When the reaction [CH3O]* + Mo(CO)6 → [CH3O]Mo(CO)5* + CO at a full inhibitor layer of trimethoxy(phenyl)silane (bound by SiPh(OMe)3 → SiC8H11O2* + CH3O*; 1.1 per nm²) on pristine (100) surface of TiN (surface cell area 1.78 nm², p = 10 Pa) is calculated with transition-state theory on rev-vdW-DF2//r2SCAN+rVV10 (remark: not checked against measurements; an unconfirmed saddle; the separated products may be too high; with estimated vibrations), the log10 of the net rate per site in s⁻¹, ignoring competing reactions (150 °C) is -12.1, the log10 of the net rate per site in s⁻¹, ignoring competing reactions (250 °C) is -10.2 and the log10 of the net rate per site in s⁻¹, ignoring competing reactions (350 °C) is -8.8.
When the reaction [C3H4F3S]* + HfCl4 → Cl* + [C3H4F3S]HfCl3 at a full inhibitor layer of CF3C2H4SH (bound by CF3C2H4SH → C3H4SF3* + ½ H2; 6.1 per nm²) on clean Cu(111) surface (surface cell area 1.48 nm², p = 10 Pa) is calculated with transition-state theory on r2SCAN+rVV10 (remark: not checked against measurements; a higher saddle may lie on the way; a surface atom is drawn up, over an unknown barrier; an inhibitor lifts off the surface, over an unknown barrier; from a constrained structure, not a true saddle; the products lie above the transition state; the separated products may be too high; with estimated vibrations), the log10 of the net rate per site in s⁻¹, ignoring competing reactions (150 °C) is -30.9, the log10 of the net rate per site in s⁻¹, ignoring competing reactions (250 °C) is -24.1 and the log10 of the net rate per site in s⁻¹, ignoring competing reactions (350 °C) is -20.0.